* hexagonal IrAl3 in P6_3/mmc, Pb substituting for Al (3-fold site), 16.7% Pb-doped: DFT-PBEsol length of lattice vector a 4.481 Å, c-axis lattice parameter 7.714 Å, average distance from the dopant site to its 3 nearest neighbors 2.635 Å, relative change in mean atomic volume 9.930 %
* orthorhombic Li3NpO4 in Fmmm, Ag substituting for Li (site 1 of 3), on 1 of 12 sublattice sites: DFT-PBEsol length of lattice vector a 6.321 Å, cell length b 8.405 Å, c-axis lattice parameter 12.86 Å, average distance from the dopant site to its 6 nearest neighbors 2.376 Å, relative change in mean atomic volume 3.510 %
* hexagonal TaAl in P6_3/mmc: DFT (r2SCAN) length of lattice vector a 2.923 Å, c-axis lattice parameter 9.216 Å, density 10.13 g/cm³, nearest-neighbor distance averaged over all atoms 2.856 Å, shortest interatomic distance d_min 2.856 Å
* tetragonal CoNi8 in I4/mmm, Al substituting for Ni (next to 1 Co and 11 Ni), on 1 of 24 sublattice sites: DFT-PBEsol length of lattice vector a 7.364 Å, c-axis lattice parameter 3.469 Å, average distance from the dopant site to its 12 nearest neighbors 2.467 Å, relative change in mean atomic volume 0.714 %
* Pd6CuIn in P4/mmm, Ag substituting for Pd (next to 2 Cu, 2 In and 8 Pd), 1 in 24: DFT (r2SCAN) length of lattice vector a 3.938 Å, c-axis lattice parameter 7.802 Å, average distance from the dopant site to its 12 nearest neighbors 2.791 Å, relative change in mean atomic volume 0.500 %
* tetragonal Ga3B4P7 in I-4m2, Sn substituting for B (site 1 of 2), 25% Sn-doped: DFT (r2SCAN) length of lattice vector a 3.558 Å, c-axis lattice parameter 37.62 Å, average distance from the dopant site to its 4 nearest neighbors 2.532 Å, relative change in mean atomic volume 13.05 %
* monoclinic In5Ga3P8 in Cm, Pb substituting for In (site 3 of 5), on 1 of 15 sublattice sites: DFT (r2SCAN) length of lattice vector a 7.052 Å, cell length b 4.071 Å, c-axis lattice parameter 26.77 Å, average distance from the dopant site to its 4 nearest neighbors 2.645 Å, relative change in mean atomic volume 1.078 %
* trigonal SrRuTeO6 in P312, N substituting for O, on 1 of 18 sublattice sites: hybrid DFT (HSE06) length of lattice vector a 5.210 Å, c-axis lattice parameter 5.396 Å, average distance from the dopant site to its 2 nearest neighbors 1.912 Å, relative change in mean atomic volume 0.492 %
* Sc4PdAg3 in P4/mmm: DFT (r2SCAN) length of lattice vector a 3.366 Å, c-axis lattice parameter 13.69 Å
* rhombohedral PtAu in R-3m, Ni substituting for Pt, on 1 of 16 sublattice sites: DFT (r2SCAN) length of lattice vector a 2.832 Å, c-axis lattice parameter 14.00 Å, average distance from the dopant site to its 12 nearest neighbors 2.806 Å, relative change in mean atomic volume -0.746 %
* hexagonal Sr4Pd5Zn3 in P-6m2, Hg substituting for Zn (site 2 of 2), on 1 of 9 sublattice sites: DFT (r2SCAN) length of lattice vector a 4.441 Å, c-axis lattice parameter 16.85 Å, average distance from the dopant site to its 3 nearest neighbors 2.718 Å, relative change in mean atomic volume 0.837 %
* alpha-Cu3V2O8 in P-1, Fe substituting for Cu (5-fold site), 1 in 6: DFT (r2SCAN) length of lattice vector a 5.153 Å, cell length b 5.317 Å, c-axis lattice parameter 6.561 Å, average distance from the dopant site to its 5 nearest neighbors 1.963 Å, relative change in mean atomic volume 0.041 %